HSE06 ΔSCF on r²SCAN+rVV10 geometries gives a C atom (in C3H7Cl2HfO; bonded to 3 H and C; one of 2 alike) of the adsorbed product of the step O-HfCl3* + iPrOH → O-HfCl2(OiPr)* + HCl (earlier: HfCl4 binds at O-H and loses Cl as HCl) on α-cristobalite SiO2 (101) with silanol number α_OH = 4.9 nm⁻² (single silanols) (adsorbed at a surface density of 0.61 × 10¹⁴ per cm²) (remark: its lab check passed, but had no case like this; the product may have lower forms) a C 1s binding energy (referenced to the vacuum level of the adsorbate-free surface, calibrated to one measured line) of 290.00 eV.